compound; space group; case; theory; remark; γ_surf [J m⁻²]
monoclinic NOF3 (nitrogen oxide trifluoride); P2_1/c; (11-2) facet; r²SCAN+rVV10; -; 0.10
CaSiN2; Pbca; (102) surface; r2SCAN; -; 1.80
tetragonal PtBa4Sb2(312) surface; I-42d; -; r²SCAN+rVV10; -; 0.64
tetragonal AlMg2LiS4(110) surface; I-4; -; r2SCAN; -; 0.81
orthorhombic LiSbO2(100) surface; Pbcn; -; r²SCAN+rVV10; -; 0.13
monoclinic Pd3Ca7O12(010) surface; C2; -; r2SCAN; may be polar; 1.15
trigonal In3Ca9O2(10-13) surface; P-3m1; -; r2SCAN; -; 0.77
orthorhombic KNa5O6(120) surface; Amm2; differently terminated; r2SCAN; may be polar; 0.65
orthorhombic Be3ZnSe4(230) surface; Pmn2_1; -; r²SCAN+rVV10; -; 0.60
cubic CuTi3(310) surface; Pm-3n; -; PBEsol; -; 2.33
monoclinic SrGa2O4 (strontium gallate); P2_1; (110) facet; r2SCAN; -; 1.13
TaCoSb; F-43m; (111) surface, no spin; r2SCAN; -; 1.22
tetragonal MgSr3BaRbSbTe4(001) surface; P4/nmm; -; r2SCAN; -; 0.11
tetragonal V3TaO10(101) surface; P4/n; -; r²SCAN+rVV10; -; 0.76
orthorhombic Sn3TeS5(013) surface; I2_12_12_1; -; r²SCAN+rVV10; -; 0.45
rhombohedral MoSm6O12(21-31) surface; R-3; -; r2SCAN; -; 0.85
hexagonal LuScO3 (lutetium scandate); P6_3cm; (11-20) facet; r2SCAN; -; 1.17
triclinic (C2H6)(CH4)(HCl)2(PBrF2); P1; (10-1) facet; r²SCAN+rVV10; perhaps lowered by a distortion; 0.08
orthorhombic OF2 (oxygen difluoride); Aea2; (111) facet; r²SCAN+rVV10; -; 0.08
orthorhombic HgS (mercuric sulfide); Pnma; (100) facet; r²SCAN+D4; -; 0.23
rhombohedral Ir2CoSeS3(01-12) surface; R-3m; -; r²SCAN+rVV10; may be polar; 1.20
rhombohedral Al2AgLiNa4F12(10-17) surface; R3; -; r2SCAN; -; 0.55
Tl2PbBi2; I4mm; (001) surface; r²SCAN+rVV10; -; 0.34
TlI3; P-3c1; (12-32) surface; r²SCAN+rVV10; -; 0.23
Sr4Ga8Ge15; I-42m; (112) surface; r²SCAN+rVV10; may be polar; 1.05
tetragonal Cd2Li3SiAs(101) surface; P-4m2; -; r2SCAN; -; 0.53
rhombohedral AgTe3(11-26) surface; R-3m; -; r²SCAN+rVV10; -; 0.30
tetragonal ZnMg31O32(110) surface; P4/mmm; -; r2SCAN; -; 1.08
cubic Y4BS3(100) surface; Pm-3m; -; PBEsol; -; 0.80
YB4; P4/mbm; (111) surface; r2SCAN; -; 2.09
monoclinic Al2Si2O7(100) surface; P2_1/c; -; r2SCAN; -; 0.80
Gd2Fe3Ni7; Cmmm; (001) surface; r2SCAN; -; 2.07